When the aqueous oxidation of the Ge-Ge bond of Ge(OH)2F-GeH3 (a cluster model of germanium) by H2O2 (3 further explicit waters, etchant at 1 mol/L, multistep oxidation) is calculated with LC-ωPBE-D3(BJ)/SMD//B3LYP-D4 (remark: this method missed its lab check; ωB97M-V's barriers for Ge and SiGe are far above those from measured etch rates), the ΔG‡ at 25 °C (maximum rise in G from the reactants or any prior minimum) is 139.3 kJ/mol and the log10 of the per-bond transition state theory rate in s⁻¹ at 25 °C in 1 M etchant is -11.6. When the rupture of the Si–Cl bond of the post-halogen-etch silicon model cluster Si(SiH3)3–Cl by NH3(aq) (3 extra explicit H2O, [etchant] = 1 M, associative pathway) is calculated with PBE0-D3(BJ)/SMD//B3LYP-D4 (remark: this method missed its lab check; rough, as its top isn't a saddle), the ΔG‡ at 25 °C (maximum rise in G from the reactants or any prior minimum) is 44.3 kJ/mol and the log10 of the per-bond transition state theory rate in s⁻¹ at 25 °C in 1 M etchant is 5.0. We ran ωB97M-V/C-PCM//B3LYP-D4 on Ge–Si bond cleavage in GeH2(OH)-SiH3 (a cluster model of SiGe) by aqueous F⁻ in the presence of NH4⁺ (+3 explicit H2O, [preassociated etchant] = 1 M, direct path, no adduct, not the lowest found) (remark: this method missed its lab check; rough, as a constrained structure stands in for a saddle; ωB97M-V's barriers for Ge and SiGe are far above those from measured etch rates) and found that its ΔG‡ at 25 °C (maximum rise in G from the reactants or any prior minimum) is 137.3 kJ/mol. When the rupture of the Si–N linkage of the SiF2-NH moiety in a ring-shaped silicon nitride model cluster, SiF2NH(SiH2NH), by the HF2⁻ ion in water (3 extra explicit H2O, [etchant] = 1 M, associative pathway) is calculated with r²SCAN-D4/SMD//B3LYP-D4 (remark: this method missed its lab check; rough, as its top isn't a saddle; ωB97M-V's Si-N barriers are far below those from measured etch rates), the ΔG‡ at 25 °C (maximum rise in G from the reactants or any prior minimum) is 22.9 kJ/mol and the log10 of the per-bond transition state theory rate in s⁻¹ at 25 °C in 1 M etchant is 8.8. When the oxidation of the Zn–Te bond in the ZnTe cluster model Zn(OH)(H2O)2-TeH by Br2 in aqueous solution (multistep oxidation in 1 M etchant with 3 extra explicit solvent waters) is calculated with LC-ωPBE-D3(BJ)/SMD//B3LYP-D4 (remark: this method missed its lab check; the metal has fewer neighbors than in many solids, so may react far more easily than its film; the metal may hold too few waters; ωB97M-V's barriers on metals are below measured ones), the ΔG‡ at 25 °C (maximum rise in G from the reactants or any prior minimum) is 18.2 kJ/mol and the log10 of the per-bond transition state theory rate in s⁻¹ at 25 °C in 1 M etchant is 9.6. We ran ωB97M-V/C-PCM//B3LYP-D4 on HF-induced Si–H bond breaking in the silicon model cluster Si(SiH3)3–H in water (microsolvated by 4 extra waters, 1 mol/L etchant, direct reaction without forming an adduct, not the most favorable path found) (remark: this method missed its lab check) and found that its ΔG‡ at 25 °C (maximum rise in G from the reactants or any prior minimum) is 110.9 kJ/mol. When HF-induced Si–H bond breaking in the silicon model cluster SiH(SiH3)2–H in water (6 extra explicit H2O, [etchant] = 1 M, associative pathway) is calculated with PBE0-D3(BJ)/SMD//B3LYP-D4 (remark: this method missed its lab check), the ΔG‡ at 25 °C (maximum rise in G from the reactants or any prior minimum) is 80.2 kJ/mol and the log10 of the per-bond transition state theory rate in s⁻¹ at 25 °C in 1 M etchant is -1.3. When silicon–hydrogen bond cleavage by the HF2⁻ ion in water for silicon modeled as a Si(SiH3)3-H cluster (1 extra explicit H2O, 1 M etchant, associative mechanism) is calculated with LC-ωPBE-D3(BJ)/SMD//B3LYP-D4 (remark: this method missed its lab check; rough, as its top isn't a saddle; with so few waters the barrier may be far off), the ΔG‡ at 25 °C (maximum rise in G from the reactants or any prior minimum) is 97.1 kJ/mol and the log10 of the per-bond transition state theory rate in s⁻¹ at 25 °C in 1 M etchant is -4.2. When In–O bond cleavage in In(OH)F(H2O)-OIn(OH)2(H2O) (a cluster model of In2O3) by HCl in aqueous solution (reactants plus 3 explicit H2O, preformed etchant complex conc. 1 M, incoming group attaches to the metal first) is calculated with r²SCAN-D4/SMD//B3LYP-D4 (remark: this method missed its lab check; the metal has fewer neighbors than in many solids, so may react far more easily than its film; the metal may hold too few waters; ωB97M-V's barriers on metals are below measured ones; forms with a further bridge, which can be much lower, were left out), the ΔG‡ at 25 °C (maximum rise in G from the reactants or any prior minimum) is 34.9 kJ/mol and the log₁₀(k_TST/s⁻¹) per bond (25 °C, [preassociated etchant] = 1 M) is 6.7. We ran ωB97M-V/C-PCM//B3LYP-D4 on aqueous-phase scission of the silicon–oxygen bond in Si(OSiH3)(OH)F-OSiH3 (a molecular model for SiO2) by the H2F3⁻ ion (3 extra explicit H2O, [etchant] = 1 M, associative pathway) (remark: this method missed its lab check) and found that its ΔG‡ at 25 °C (maximum rise in G from the reactants or any prior minimum) is 40.1 kJ/mol and its log10 of the per-bond transition state theory rate in s⁻¹ at 25 °C in 1 M etchant is 5.8. We ran r²SCAN-D4/SMD//B3LYP-D4 on the aqueous reaction of water with the SiGe model cluster Ge(SiH3)(OH)2-SiH3 that breaks the Ge–Si bond (no additional explicit H2O molecules, 1 mol/L etchant, direct route without an adduct) (remark: this method missed its lab check; ωB97M-V's barriers for Ge and SiGe are far above those from measured etch rates) and found that its ΔG‡ at 25 °C (maximum rise in G from the reactants or any prior minimum) is 173.6 kJ/mol and its log10 of the reaction rate per bond in 1/s from the Eyring equation for pure water at 25 °C is -17.6. When HF2⁻ attack on the Si–N bond of Si(SiH3)3–NHSiH3 (SiRN cluster model) in water (3 extra explicit H2O, [etchant] = 1 M, associative pathway) is calculated with PBE0-D3(BJ)/SMD//B3LYP-D4 (remark: this method missed its lab check; ωB97M-V's Si-N barriers are far below those from measured etch rates), the ΔG‡ at 25 °C (maximum rise in G from the reactants or any prior minimum) is 55.1 kJ/mol and the log10 of the per-bond transition state theory rate in s⁻¹ at 25 °C in 1 M etchant is 3.1. When the aqueous oxidation of the Ge-H bond of GeH2(GeH3)-H (a cluster model of germanium) by H2O2 with F⁻ (one-step oxidation mechanism, with 3 additional explicit waters, etchant as a preformed complex at 1 M) is calculated with ωB97M-V/SMD//B3LYP-D4 (remark: this method missed its lab check; B3LYP-D4 and ωB97M-V disagree, so the saddle may be misplaced; probably too high, as this functional overestimates saddles with a long O-O bond; ωB97M-V's barriers for Ge and SiGe are far above those from measured etch rates), the ΔG‡ at 25 °C (maximum rise in G from the reactants or any prior minimum) is 167.6 kJ/mol and the log₁₀(k_TST/s⁻¹) per bond (25 °C, [preassociated etchant] = 1 M) is -16.6. When Mo-N scission by HCl at an oxidized Mo nitride surface (aqueous, cluster model MoO2(OH)-NHMoO2OH) (reactants plus 3 explicit H2O, preformed etchant complex conc. 1 M, incoming group attaches to the metal first) is calculated with r²SCAN-D4/SMD//B3LYP-D4 (remark: this method missed its lab check; the metal has fewer neighbors than in many solids, so may react far more easily than its film; the metal may hold too few waters; ωB97M-V's barriers on metals are below measured ones; forms with a further bridge, which can be much lower, were left out), the ΔG‡ at 25 °C (maximum rise in G from the reactants or any prior minimum) is 21.6 kJ/mol and the log₁₀(k_TST/s⁻¹) per bond (25 °C, [preassociated etchant] = 1 M) is 9.0. When the aqueous-phase attack of the HF2⁻ ion that cleaves the Si–N bond of Si(OH)3-NHSi(NH2)3 (a cluster representing silicon nitride) (3 extra explicit H2O, [etchant] = 1 M, associative pathway) is calculated with LC-ωPBE-D3(BJ)/SMD//B3LYP-D4 (remark: this method missed its lab check; ωB97M-V's Si-N barriers are far below those from measured etch rates), the ΔG‡ at 25 °C (maximum rise in G from the reactants or any prior minimum) is 62.0 kJ/mol and the log10 of the per-bond transition state theory rate in s⁻¹ at 25 °C in 1 M etchant is 1.9. When Si-N cleavage by F⁻(aq) + NH4⁺(aq) in Si(NH2)(OH)2-NH2 (SiN cluster model) (associative route in 1 M pre-associated etchant with 3 extra explicit solvent waters, an alternative to the lowest-lying route located) is calculated with ωB97M-V/SMD//B3LYP-D4 (remark: this method missed its lab check; ωB97M-V's Si-N barriers are far below those from measured etch rates), the ΔG‡ at 25 °C (maximum rise in G from the reactants or any prior minimum) is 49.6 kJ/mol. We ran PBE0-D3(BJ)/SMD//B3LYP-D4 on the aqueous oxidation of the Si-Si bond of SiF3-SiH3 (a cluster model of silicon) by H2O2 with NH3 (3 further explicit waters, etchant at 1 mol/L, its parts already together, an alternative to the lowest path found, multistep oxidation) (remark: this method missed its lab check) and found that its ΔG‡ at 25 °C (maximum rise in G from the reactants or any prior minimum) is 39.1 kJ/mol. When Si–Ge bond oxidation in Si(GeH3)(OH)2-GeH3 (SiGe model cluster) by aqueous HO2⁻ (multistep oxidation in 1 M etchant with 4 extra explicit solvent waters) is calculated with LC-ωPBE-D3(BJ)/SMD//B3LYP-D4 (remark: this method missed its lab check; ωB97M-V's barriers for Ge and SiGe are far above those from measured etch rates), the ΔG‡ at 25 °C (maximum rise in G from the reactants or any prior minimum) is 62.7 kJ/mol and the log10 of the per-bond transition state theory rate in s⁻¹ at 25 °C in 1 M etchant is 1.8. When Ti–O bond rupture upon OH⁻ attack on the Ti-silicate model compound TiF3-OSi(OH)3 in aqueous media (1 M etchant, +3 explicit H2O, hydrolytic cleavage) is calculated with ωB97M-V/SMD//B3LYP-D4 (remark: this method missed its lab check; the metal has fewer neighbors than in many solids, so may react far more easily than its film; the metal may hold too few waters; ωB97M-V's barriers on metals are below measured ones; forms with a further bridge, which can be much lower, were left out), the ΔG‡ at 25 °C (maximum rise in G from the reactants or any prior minimum) is 24.7 kJ/mol and the log10 of the per-bond transition state theory rate in s⁻¹ at 25 °C in 1 M etchant is 8.5. When the oxidation of the Ge–Si bond in the SiGe cluster model GeH2(SiH3)-SiH3 by H2O2 in aqueous solution (microsolvated by 4 additional waters, etchant at 1 mol L⁻¹, alternative to the lowest-energy path found, oxidation in a single step) is calculated with ωB97M-V/SMD//B3LYP-D4 (remark: this method missed its lab check; ωB97M-V's barriers for Ge and SiGe are far above those from measured etch rates), the ΔG‡ at 25 °C (maximum rise in G from the reactants or any prior minimum) is 137.9 kJ/mol. When the aqueous cleavage of the In-N bond of InF2(H2O)-NHIn(OH)2(H2O) (a cluster model of InN) by HF2⁻ (3 further explicit waters, etchant at 1 mol/L, a path on which the metal first binds the new group) is calculated with ωB97M-V/SMD//B3LYP-D4 (remark: this method missed its lab check; the metal has fewer neighbors than in many solids, so may react far more easily than its film; the metal may hold too few waters; ωB97M-V's barriers on metals are below measured ones; forms with a further bridge, which can be much lower, were left out), the Δ‡G at 25 °C (greatest increase from the reactants or any preceding local minimum, counting those off the path) is 74.5 kJ/mol and the log10 of the per-bond transition state theory rate in s⁻¹ at 25 °C in 1 M etchant is -0.3. When Si–H bond scission by NH2O⁻(aq) in the SiGe model cluster SiH2(GeH3)–H (3 extra explicit H2O, [etchant] = 1 M, associative pathway) is calculated with ωB97M-V/SMD//B3LYP-D4 (remark: this method missed its lab check), the ΔG‡ at 25 °C (maximum rise in G from the reactants or any prior minimum) is 71.0 kJ/mol, the log10 of the per-bond transition state theory rate in s⁻¹ at 25 °C in 1 M etchant is 0.4 and the per-bond log_10(k_TST/L mol⁻¹ s⁻¹) at 25 °C in the dilute limit is 0.4. When the aqueous-phase Si–N bond cleavage of Si(OSiH3)(NH2)2–NHSiH3 (silicon oxynitride cluster) by HF2⁻ in the presence of NH4⁺ (associative mechanism, 3 additional explicit waters, preformed etchant complex at 1 mol/L) is calculated with ωB97M-V/C-PCM//B3LYP-D4 (remark: this method missed its lab check; probably overstates the barrier, as another protonated group would leave first; another path, with a much lower barrier, may be taken instead; ωB97M-V's Si-N barriers are far below those from measured etch rates), the ΔG‡ at 25 °C (maximum rise in G from the reactants or any prior minimum) is 46.7 kJ/mol and the log₁₀(k_TST/s⁻¹) per bond (25 °C, [preassociated etchant] = 1 M) is 4.6. We ran ωB97M-V/SMD//B3LYP-D4 on the scission by aqueous HF2⁻ of the Hf–N bond in a HfF3-NH2 cluster modeling the oxidized surface of hafnium nitride (pathway with the entering group first bound to the metal, at 1 M etchant with 3 more explicit waters) (remark: this method missed its lab check; the metal has fewer neighbors than in many solids, so may react far more easily than its film; the metal may hold too few waters; ωB97M-V's barriers on metals are below measured ones) and found that its ΔG‡ at 25 °C (maximum rise in G from the reactants or any prior minimum) is 45.1 kJ/mol and its log10 of the per-bond transition state theory rate in s⁻¹ at 25 °C in 1 M etchant is 4.9.